When an O vacancy near the interface of amorphous SiO2 on amorphous InGaZnO4 (model 2) (6.6 Å into the amorphous InGaZnO4 from interface 1, at a site bonded to 3 Ga + 1 In) is calculated with HISS (remark: one site in one model; a metastable level in HSE06; the glass itself may hold the carrier; a nearby site is lower; a lower state of another sort isn't counted; a lower structure may be missing; the same calculation in HSE06 missed its lab check), the trap energy ET − EV for the +2/+1 transition, with respect to the a-InGaZnO4 valence band is 3.19 eV.